Calculated properties

When the band of the Ge-Si stretch of SiH2 bonded to Cl and Ge (one mode per cell) at the reacting site after the step SiH2Cl2(g) → SiH2Cl* + Cl* (at neighbouring atoms of two dimers in one row (bare Ge and bare Ge)) on otherwise H-passivated Si(001)-(2×1) surface (in-plane cell area of 2.4 nm²) is calculated with rev-vdW-DF2 (remark: the product may have lower forms), the harmonic frequency is 330 cm-1.
We ran DFT (PBEsol) on the band of the O-H stretch of OH bonded to Hf and Zr (one mode per cell) at the reacting site after the step Hf-O-H* + ZrCl4 → Hf-O-ZrCl3* + HCl (earlier: HfCl4 binds at O-H and loses Cl as HCl, then H2O replaces the grafted group's Cl with OH, releasing HCl (three times)) on α-cristobalite SiO2(101) with 4.9 single silanols per nm² (1.6 nm² cell) (remark: such values missed their lab check in r2SCAN+rVV10; the product may have lower forms) and found that its harmonic frequency is 3685 cm-1.